KNbO3 in Amm2, neutral O vacancy (site 2 of 2), under -1% of biaxial strain in the (100) plane, 30-atom cell
functional: DFT (PBEsol)
calculated widest band gap in the vicinity of the Fermi level: 1.735 eV
calculated HOMO-LUMO gap: 0.000 eV

wurtzite ZnSe in P63mc, (11-20) surface, 4.0 Å film
functional: PBE0@PBE
IP: 7.12 eV
lab value: ZnSe (F-43m): ionisation energy 6.82 eV (vacuum-cleaved surface)

AlGaAs₂ in P3m1, no. 156, (112̄0) surface plane, 12.0 Å film
functional: SevenNet-l3i5 (machine-learned potential)
E_surf: 0.56 J/m2

Ta₃CN₂ in R32, no. 155
functional: LDA (VWN)
remark: doubtful: it includes the strain energy of another functional's geometry
mixing energy relative to TaN and TaC in the P6̄m2 structure: -35.13 meV atom⁻¹

HfZrN2 in P-6m2, (11-20) surface, 6.3 Å film
functional: vdW-DF-C09
remark: doubtful: it includes the strain energy of another functional's geometry
E_surf: 3.15 J/m2

Sr2HfRuO6 in I4/m, N substituting for O (6-fold site), 8.33% N
functional: DFT (PBEsol)
density of states within about 0.4 eV of the Fermi energy: 0.454 states/eV per atom
spin polarisation of the electronic states near the Fermi level: -2.44 %
net spin magnetic moment per cell: 0.629 Bohr magnetons
maximum local spin moment: 0.266 Bohr magnetons

K4ZnAs2 in R-3m, (11-20) surface, 11.4 Å film
functional: PBE0@PBE
IP: 3.60 eV

RuMo in P6̄m2, no. 187, (112̄0) surface plane, 6.8 Å film
functional: PET-OMat-S (machine-learned potential)
E_surf: 2.59 J/m2

PbSnO2 in P4mm, neutral Sn-on-Pb antisite, 32-atom cell, from the pure elements
functional: SevenNet-0 (machine-learned potential)
remark: doubtful: it includes the strain energy of another functional's geometry
formation energy: -0.31 eV

CrTiCl₆, two-dimensional (2D) nanosheet
functional: PET-OMat-S (machine-learned potential)
formation energy from the elements: -1.57 eV atom⁻¹

ZnScInO₄ in R3m, no. 160, (112̄0) surface plane, 8.5 Å film
functional: DFT (r2SCAN)
electron affinity (EA): 3.17 eV

AlSc₄YN₆ in Cm, no. 8
functional: DFT (PBE)
remark: doubtful
mean high-frequency relative permittivity: 10.41
orientationally averaged refractive index in the long-wavelength limit: 3.226

Nb₂AsP in Imm2, no. 44, (010) surface plane, 6.8 Å film
functional: SevenNet-l3i5 (machine-learned potential)
E_surf: 2.18 J/m2

CdMg₃S₄ in R3m, no. 160, under -1.5% of biaxial strain in the (111) plane
functional: HSE06@PBE
calculated widest band gap in the vicinity of the Fermi level: 3.742 eV
calculated HOMO-LUMO gap: 3.742 eV

2H-copper aluminum oxide, neutral antisite Al on the Cu sublattice (Al_Cu), 32-atom cell, from the pure elements
functional: MACE-MPA-0 (machine-learned potential)
formation energy: -0.83 eV

WSiC₂ in P3m1, no. 156, neutral vacancy on the W sublattice (V_W) (site 2 of 2), 32-atom cell, from the pure elements
functional: PBE+rVV10L
remark: doubtful: it includes the strain energy of another functional's geometry
formation energy: 2.63 eV

VTaNb₄C₂N₄ in Cm, no. 8
functional: DFT (r2SCAN)
average distance from V to its 6 nearest neighbors: 2.203 Å
average distance from Ta to its 6 nearest neighbors: 2.209 Å

ringwoodite (magnesium orthosilicate), neutral vacancy on the Mg sublattice (V_Mg), 28-atom cell
functional: DFT (PBE)
calculated widest band gap in the vicinity of the Fermi level: 4.448 eV
calculated HOMO-LUMO gap: 0.000 eV
lab value: undoped Mg2SiO4 (forsterite, Pnma): band gap 8.8 eV

InScN₂ in P3m1, no. 156, (112̄0) surface plane, 7.1 Å film
functional: hybrid DFT (HSE06)
calculated direct band gap: 2.520 eV

In₅P₂Sb₃ in Imm2, no. 44, (100) surface plane, 4.4 Å film
functional: DFT (r2SCAN)
average nearest-neighbor distance: 2.592 Å
z_max − z_min of the slab's atomic positions: 3.642 Å
shortest interatomic contact: 2.491 Å

ReW, film with its surfaces parallel to the (010) planes, about 9 Å thick ({110} on the underlying cubic axes)
functional: rSCAN
density of states within about 0.2 eV of the Fermi energy: 1.003 states/eV per atom

VNb₂CN₂ in I4/mmm, no. 139, (001) surface plane, 13.4 Å film
functional: PW91
remark: doubtful: it includes the strain energy of another functional's geometry
E_surf: 0.47 J/m2

Ta2C, (10-10) film, about 8 Å thick, with Nb for the outermost Ta
functional: DFT (PBEsol)
density of states within about 0.2 eV of the Fermi energy: 0.780 states/eV per atom

ilmenite lithium niobate, (0001) surface plane, 4.7 Å film
functional: DFT (PBEsol)
E_surf: 0.29 J/m2

rutile vanadium dioxide in P4₂/mnm, no. 136, (100) surface plane, 11.3 Å film
functional: DFT (PBEsol)
E_surf: 0.72 J/m2

Ga₃AlLi₄O₈ in P1, no. 1
functional: DFT (r2SCAN)
volume: 10.6 Å³ per atom

BiSbTe₃ in R3m, no. 160, two-dimensional (2D) nanosheet, 1 layer
functional: HSE06@PBE
remark: doubtful
electron affinity (EA): 3.99 eV

Sn₂SiGeO₈ in Immm, no. 71, neutral vacancy on the O sublattice (V_O) (next to 1 Ge, 1 Si and 1 Sn), 24-atom cell, from the pure elements
functional: DFT (LDA)
remark: doubtful: it includes the strain energy of another functional's geometry
formation energy: 4.47 eV

Nb₂CuKO₆ in R32, no. 155, neutral vacancy on the O sublattice (V_O) (3-fold site), 40-atom cell
functional: DFT (PBEsol)
remark: doubtful
net spin magnetic moment per cell: 0.496 Bohr magnetons
maximum local spin moment: 0.072 Bohr magnetons

HfSSe in P3m1, sheet, 2 layers
functional: DFT (LDA)
electron affinity (EA): 5.35 eV

NiLaBN in P4/nmm, no. 129, F substituting for N (F_N), 12.5% F
functional: DFT (PBE)
density of states within about 0.4 eV of the Fermi energy: 0.445 states/eV per atom

Al₂GaSb₃ in P3m1, no. 156
functional: DFT (PBE)
calculated direct band gap: 0.571 eV